SiC (No. 216), under (001)[110] shear, all other stress components relaxed | DFT-r2SCAN | distance between the Si-C neighbours that the load stretches most (at 0% shear strain) 1.886 Å | distance between the Si-C neighbours that the load stretches most (at 1.4% shear strain) 1.894 Å | distance between the Si-C neighbours that the load stretches most (at 3.5% shear strain) 1.907 Å | distance between the Si-C neighbours that the load stretches most (at 7% shear strain) 1.930 Å | distance between the Si-C neighbours that the load stretches most (at 10.5% shear strain) 1.956 Å | distance between the Si-C neighbours that the load stretches most (at 14% shear strain) 1.985 Å